## Rb₂TeF₈ (space group Imm2)
r2SCAN results
field gradient Vzz (Rb): -6.52 ×10²¹ V/m²
field gradient's asymmetry (Rb): 0.56
quadrupole coupling size (Rb): 21.1 MHz
highest NQR line (Rb): 11.1 MHz
field gradient Vzz (Te): 5.01 ×10²¹ V/m²
field gradient's asymmetry (Te): 0.61

## Y4AlSe3 (space group Pm-3m)
r2SCAN results
shear modulus: 44.8 GPa
Young's modulus: 112 GPa
Poisson ratio: 0.24
density: 5.19 g/cm³
hydrostatic bulk modulus: 72.7 GPa
universal anisotropy index: 1.2

## Ta₄Co₂C (space group Fd3̄m)
r2SCAN results
states at the Fermi level per eV per atom of its element (Ta 5d): 0.49
states at the Fermi level per eV per atom of its element (Co 3d): 0.85
states at the Fermi level per eV per atom of its element (C 2p): 0.087

## Cd₃PuO₆ (space group R3̄)
r2SCAN results
hole mass (in the ab plane): 10 m_e
hole mass (along c): 8.6 m_e

## Pd₂CuZn (space group P4/mmm)
r2SCAN results
mean Bader charge (Pd): -0.36 e
mean Bader charge (Cu): 0.21 e
mean Bader charge (Zn): 0.51 e

## SrCaCoN₂ (space group C2/m)
r2SCAN results
quadrupole coupling size (Ca): 3.95 MHz
highest NQR line (Ca): 0.833 MHz
field gradient Vzz (Co): -2.73 ×10²¹ V/m²
field gradient's asymmetry (Co): 0.58
quadrupole coupling size (Co): 27.7 MHz
highest NQR line (Co): 5.74 MHz

## Zn2Fe(PO4)2·4H2O (space group P21/c)
r2SCAN+U results
electron density of states mass: 0.32 m_e
effective density of conduction states at 300 K: 4.4e+18 per cm³
distance to the next conduction band of its spin: 0.66 eV
distance to the conduction bottom of the other spin: 0.07 eV
hole density of states mass: 20 m_e
effective density of valence states at 300 K: 2.3e+21 per cm³

## Na₃AlSb₂ (space group Ibam)
r2SCAN+rVV10 results
nearest neighbours (Al–Sb): 2.74 Å
nearest neighbours (Na–Sb): 3.06 Å

## TlSbF6 (space group R-3m)
r2SCAN results
mean Bader charge (Tl): 0.96 e
mean Bader charge (Sb): 3.39 e
mean Bader charge (F): -0.73 e

## CaC2-type LuC2 (space group I4/mmm)
r2SCAN results
plasma frequency: 7.27 eV
rms Fermi velocity: 10.8 ×10⁵ m/s
resistivity times mean free path: 10.3 ×10⁻¹⁶ Ω m²
lowest plasma frequency: 6.84 eV
highest plasma frequency: 8.06 eV
resistivity times mean free path along best axis: 8.37 ×10⁻¹⁶ Ω m²

## YHfCu2Ga2 (space group P-6m2)
r2SCAN results
states at the Fermi level per eV per atom of its element (Y 4d): 0.80
states at the Fermi level per eV per atom of its element (Hf 5d): 0.81
states at the Fermi level per eV per atom of its element (Cu 3d): 0.097
states at the Fermi level per eV per atom of its element (Ga 4s): 0.011
states at the Fermi level per eV per atom of its element (Ga 4p): 0.22

## FeC₆O₃SCl₂ (space group P1̄)
r2SCAN+rVV10 results
calculated band gap: 2.57 eV

## Sc4Mg5Zr (space group P4/mmm)
r2SCAN results
permittivity at 633 nm (ε1): -2.8
permittivity at 633 nm (ε2): 21

## Tl₂Cu₃(SeO₃)₆ (space group P1̄)
r2SCAN results
electron mass (at 13° from a): 2.6 m_e
electron mass (at 17° from the normal to the ac plane): 16 m_e
electron mass (at 14° from c): 34 m_e

## PtSbTe4 (space group P2/m)
r2SCAN+rVV10 results
formation energy: -0.21 eV per atom

## α-Cr₂O₃
r2SCAN + spin-orbit coupling results
orbital moments (spins along c, Cr): -0.023 μB
orbital moments (spins along a, Cr): -0.023 μB

## KIn₂CrCl₆ (space group P2₁/c)
r2SCAN+U+rVV10 results
mean electron effective mass: 4.20 electron masses

## Tl₄SiS₄ (space group Cc)
HSE06 results
calculated band gap: 2.44 eV
lab value: Tl4SiS4 (phase not stated): band gap 2.2 eV

## La₅AsS₅ (space group C2/m)
r2SCAN+rVV10 results
states at the Fermi level per eV per atom of its element (La 5d): 0.56
states at the Fermi level per eV per atom of its element (La 4f): 0.083
states at the Fermi level per eV per atom of its element (As 4s): 0.001
states at the Fermi level per eV per atom of its element (As 4p): 0.061
states at the Fermi level per eV per atom of its element (S 3p): 0.039

## MnH₂Cl₆ (space group C2/c)
r2SCAN+U+rVV10 results
mean Bader charge (Mn): 1.64 e
mean Bader charge (H): 0.36 e
mean Bader charge (Cl): -0.39 e

## CoNiCu2 (space group R3m)
r2SCAN results
shear modulus: 74.1 GPa
Young's modulus: 196 GPa
Poisson ratio: 0.32
density: 9.18 g/cm³
hydrostatic bulk modulus: 187 GPa
universal anisotropy index: 1.9

## Cu₆SnGe (space group Pmm2)
r2SCAN results
reflectance (450 nm): 60 %
reflectance (550 nm): 55 %
reflectance (633 nm): 51 %
reflectance (650 nm): 50 %

## K₂MnPo₂ (space group Ibam)
HSE06 results
calculated least direct gap: 2.45 eV
calculated band gap with spin-orbit coupling: 1.89 eV

## TaMo₂O₈ (space group Cm)
HSE06 results
sizes of the largest moments within atomic spheres (Mo): 0.38 μB